- SnCuSm3S7 (P6_3): r2SCAN meta-GGA (remark: 4f levels left out) calculated energy band gap 1.95 eV